{"formula": "Ruddlesden-Popper Ba2ZrO4", "sg": "I4/mmm", "case": "(110) surface, ending in half a plane of O over Ba2ZrO2, from the bulk band edges", "xc": "r²SCAN", "ionization potential [eV]": 5.43}
{"formula": "triclinic Cu₂C₃N₃H₅I₂(-1 1 1) surface", "sg": "No. 2", "case": "H termination above N, from the bulk band edges", "xc": "r2SCAN+rVV10", "ionization potential [eV]": 5.30}
{"formula": "orthorhombic BaSrMgSbP(1 0 0) surface", "sg": "No. 36", "case": "BaSrMgSbP termination above BaSrMgSbP, from the bulk band edges", "xc": "r2SCAN+rVV10", "ionization potential [eV]": 3.40}
{"formula": "orthorhombic TlSnPS₄(0 1 0) surface", "sg": "No. 33", "case": "Tl (out of TlPS) termination above S, S, PS (out of TlPS), Sn, S, S, Sn, TlPS, S, S, S, S, TlPS and Sn, from the bulk band edges", "xc": "r2SCAN+rVV10", "ionization potential [eV]": 4.98}
{"formula": "Lu₂CdS₄ thiospinel(1 1 1) surface", "case": "a half layer of Lu termination above Cd, from the bulk band edges", "xc": "r²SCAN", "ionization potential [eV]": 4.87}
{"formula": "monoclinic GdY₁₅O₂₄(0 0 1) surface", "sg": "No. 5", "case": "YO₃ termination above 2 Y, from the bulk band edges", "xc": "r²SCAN", "ionization potential [eV]": 5.04}
{"formula": "triclinic C₁₅H₁₆AgN₃O₃S(1 1 0) surface", "sg": "No. 2", "case": "2 H (out of C₂H₅S) termination above a half layer of C, C₂H₃S (out of C₂H₅S) and C₃H, from the bulk band edges", "xc": "HSE", "ionization potential [eV]": 5.60}
{"formula": "hexagonal K₂GeF₆(11-20) surface", "sg": "No. 186", "case": "2 F termination above K₂GeF₂, from the bulk band edges", "xc": "r²SCAN", "ionization potential [eV]": 9.31}